* OsOI$_2$ (Immm): vdW-DF-cx (remark: without LO-TO splitting) ω$_{max}$(Γ) 815 cm-1
* WMoSi3C5 (R3m): PET-OMat-S (machine-learned potential) (remark: without LO-TO splitting) ω$_{max}$(Γ) 792 cm-1
* ZrS2 (P63mc), +3.6% uniaxial strain along [0001]: r2SCAN+D3(BJ) strain energy 2.441 meV/atom, longitudinal stress in uniaxial tension (+) or compression (−) 0.945 GPa
* Ti2S (P63/mmc): PBEsol lowest optical phonon frequency at Γ (imaginary shown as negative) 111.0 cm-1
* Cd$_3$Hg$_2$S$_4$Te (Imm2), at 2 GPa: r2SCAN length of lattice vector a 4.248 angstrom, lattice parameter b 4.254 angstrom, unit-cell edge length c 29.31 angstrom, ρ 6.235 g cm⁻³, ⟨d$_{NN}$⟩ 2.558 angstrom, distance from sulfur to the closest atom in its first coordination shell 2.528 angstrom
* ordered Hf$_{0.5}$Zr$_{0.5}$Li (P4mm): PBEsol mean atomic volume 20.9 A^3/atom
* Au$_4$GeBi$_2$S (I4/mmm): HSE06 lowest optical phonon frequency at Γ (imaginary shown as negative) -206.5 cm-1
* hafnium ruthenium silicide (HfRu$_2$Si$_2$) (I4/mmm): RPA@r2SCAN enthalpy of formation -0.66 eV atom⁻¹
* SbInO$_3$ (Pnma): r2SCAN mean atomic volume 13.5 A^3/atom
* cesium tin hydride (CsSnH) (P2$_1$/m): vdW-DF-C09 m$_e$* 0.18 mₑ
* Sn$_5$GeSi$_3$C (Cm): r2SCAN (remark: without LO-TO splitting) ω$_{max}$(Γ) 547 cm-1
* intermetallic Mo$_3$Au$_2$ (I4/mmm): SevenNet-l3i5 (machine-learned potential) G$_H$ 38.22 GPa, aggregate Young's modulus Y (VRH) 107.7 GPa, elastic modulus C$_{11}$ 208.0 GPa, elastic modulus C$_{12}$ 197.2 GPa, elastic modulus C$_{13}$ 166.3 GPa, elastic modulus C$_{33}$ 324.4 GPa
* intermetallic YAu$_2$Zn$_3$ (P6/mmm): SOGGA density of electronic states g(E) within roughly 0.2 eV on either side of the Fermi level 0.401 states/eV per atom
* Ta6O (C2/m), -1.2% biaxial strain in the (001) plane: SevenNet-0 (machine-learned potential) mean atomic volume 16.6 A^3/atom
* Al$_2$NP (R3m), on the lattice of Ga2NP: PET-OMat-S (machine-learned potential) lowest optical phonon frequency at Γ (imaginary shown as negative) 84.49 cm-1
* In$_4$N$_2$PAs (Pm), +6.75% shear strain between [010] and [001]: MS-PBEl density of electronic states g(E) within roughly 0.2 eV on either side of the Fermi level 0.124 states/eV per atom